Compound	Symmetry	Case	Theory	Valence band maximum below the vacuum level [eV]	expt.
HfGeO₄	P2/c	(001) facet, 9.9 Å film	PBEsol	5.76	-
WZ InAs	-	(112̄0) facet, 6.6 Å film	PBE	5.21	InAs (F-43m): ionisation energy = 5.31 eV (photothreshold)